Simulation summary

NbV3O8 (Immm) by LAK (remark: doubtful: it includes the strain energy of another functional's geometry) => formation energy per atom -2.84 eV/atom
PdCuSn$_{8}$ (C222) by PET-OMat-S (machine-learned potential) => formation energy per atom -0.12 eV/atom
VSnS$_{4}$ (P3m1) by PBE+D3(BJ) => formation energy per atom -0.65 eV/atom
AgAu7 (Fm-3m) by PET-OMat-S (machine-learned potential) => formation energy per atom -0.03 eV/atom
ordered Mg$_{0.5}$Zn$_{0.5}$F$_{2}$ (P$\bar{4}$2$_{1}$m) by LDA (remark: doubtful: it includes the strain energy of another functional's geometry) => formation energy per atom -3.14 eV/atom
LiTaS$_{3}$ (Amm2) by PW91 (remark: doubtful: it includes the strain energy of another functional's geometry) => formation energy per atom -0.84 eV/atom
ordered PbHf$_{0.5}$Ti$_{0.5}$O$_{3}$ (P4mm) by GGA-PBE (remark: doubtful: it includes the strain energy of another functional's geometry) => formation energy per atom -2.45 eV/atom
RbBa$_{4}$Sb$_{3}$O (I4/mcm) by r²SCAN (remark: doubtful: it includes the strain energy of another functional's geometry) => formation energy per atom -1.52 eV/atom
LiCaIn$_{2}$ (F$\bar{4}$3m) by RPBE => formation energy per atom -0.28 eV/atom
YSb$_{3}$Te$_{6}$ (R3m) by PET-OMat-S (machine-learned potential) (remark: doubtful: it includes the strain energy of another functional's geometry) => formation energy per atom -0.42 eV/atom
ordered InCl$_{0.5}$Br$_{0.5}$ (R$\bar{3}$m) by GGA-PBEsol => formation energy per atom -0.71 eV/atom
Co$_{4}$NiSn$_{10}$ (I4/mmm) by SevenNet-l3i5 (machine-learned potential) => formation energy per atom -0.11 eV/atom